First-principles data

Q: What does hybrid DFT (HSE06) give for an O vacancy with added NH near the interface of Al2O3 on Al0.25Ga0.75N(0001) (Al2O3/Al0.25Ga0.75N interface #1 (Ga-polar, (0001)), 0.8 Å on the amorphous Al2O3 side) (remark: one site in one model; a nearby site is lower; a lower state of another sort isn't counted; a lower structure may be missing; not checked against measurements)?
A: The passivation reaction energy (negative if exothermic) exchanging atoms with N2 molecules and H2 molecules at a Fermi level at mid-gap of Al0.25Ga0.75N is -1.36 eV and the passivation reaction energy (negative if exothermic) from NH3, releasing H2 (Fermi level at mid-gap of Al0.25Ga0.75N) is -0.25 eV.

Task: estimate the HISS result for a regular As-As bond with added NH near the interface of Al2O3 on As-terminated In0.5Ga0.5As(001) (1.2 Å below the upper Al2O3/As-terminated In0.5Ga0.5As(001) interface (interface 1), in the In0.5Ga0.5As) (remark: one site in one model; a lower structure may be missing; includes a wider rearrangement of the stack; not checked against measurements).
Answer: passivation reaction energy (negative if exothermic) exchanging atoms with N2 molecules and H2 molecules at a Fermi level at mid-gap of In0.5Ga0.5As -0.18 eV and passivation reaction energy (negative if exothermic) from NH3, releasing H2 (Fermi level at mid-gap of In0.5Ga0.5As) 1.04 eV